Simulation summary

According to DFT-PBEsol, monoclinic CdMnS$_2$ (Cm) (+0.5% biaxial strain in the (100) plane) has a net spin moment of 0.00 Bohr magnetons per atom.
At the DFT (r2SCAN) level, tetragonal ScTiCo$_2$ (P4/mmm) shows a net spin moment of 0.28 Bohr magnetons per atom.
At the hybrid DFT (HSE06) level, monoclinic Fe$_3$Pd$_8$ (C2/m) shows a net spin moment of 1.14 Bohr magnetons per atom.
At the DFT (r2SCAN) level, monoclinic FeAlO$_4$ (P2$_1$/c) (remark: not the ground state) shows a net spin moment of 0.50 Bohr magnetons per atom.
According to DFT (r2SCAN), monoclinic Fe$_2$Co$_2$Ni$_5$ (C2/m) has a net spin moment of 1.41 Bohr magnetons per atom.
According to hybrid DFT (HSE06), orthorhombic Co$_2$Ge (Pnma) (spins ferromagnetic) has a net spin moment of 0.85 Bohr magnetons per atom.
At the DFT-PBEsol level, cubic TiCu$_3$ (Pm$\bar{3}$m) shows a net spin moment of 0.25 Bohr magnetons per atom.
According to hybrid DFT (HSE06), tetragonal MgMnSe$_2$ (P$\bar{4}$m2) (at 3 GPa) has a net spin moment of 1.25 Bohr magnetons per atom.
At the AM05 level, NpRh2Ge2 (I4/mmm) (+1.5% biaxial strain in the (110) plane, other dimensions held) shows a net spin moment of 0.83 Bohr magnetons per atom.
At the hybrid DFT (HSE06) level, tetragonal CrGaBr$_2$F (P4/mmm) (spins alternating (100) planes) shows a net spin moment of 0.00 Bohr magnetons per atom.
According to HLE17, trigonal HfVPb$_3$S$_{10}$ (P3m1) has a net spin moment of 0.07 Bohr magnetons per atom.
At the LDA+U level, orthorhombic NiTa$_2$O$_6$ (Cmmm) (remark: not the ground state) shows a net spin moment of 0.22 Bohr magnetons per atom.